Computed values

Q: What does PBEsol give for double perovskite ReFeSr₂O₆ (No. 87) (remark: doubtful)?
A: The DOS within ~0.4 eV of E_F is 0.331 states/eV per atom, the spin polarisation near the Fermi level is -64.32 % and the highest spin magnetic moment among all atomic sites is 3.526 μB.

Task: estimate the HSEsol result for a neutral Ga vacancy in Rh2AgGa2 (P4/mbm) (30-atom cell).
Answer: DOS within ~0.4 eV of E_F 0.334 states/eV per atom

Task: estimate the r²SCAN result for Ta5MoIr6 (Cm) (close pair).
Answer: DOS within ~0.4 eV of E_F 0.680 states/eV per atom

Q: What does r²SCAN give for Scᵢ× in orthorhombic In₂ScS₄ (No. 74) (28-atom cell)?
A: The DOS within ~0.4 eV of E_F is 0.224 states/eV per atom.

Q: What does LDA give for V_Au× (next to 2 Mg, 6 Y and 1 Zn) in monoclinic ZnAu₃Y₃Mg₂ (No. 8) (27-atom cell)?
A: The DOS within ~0.4 eV of E_F is 0.737 states/eV per atom.

Task: estimate the PBEsol result for V_Sn× in rhombohedral Sn₃WS₄Se₄ (No. 160) (48-atom cell).
Answer: DOS within ~0.4 eV of E_F 0.354 states/eV per atom

Q: What does r²SCAN give for O_B in AlB2-type ScB₂ (No. 191) (1 in 16)?
A: The DOS within ~0.4 eV of E_F is 0.250 states/eV per atom.

Q: What does HSE06 give for rhombohedral Ti₄SrO₈ (No. 166)?
A: The DOS within ~0.4 eV of E_F is 0.284 states/eV per atom.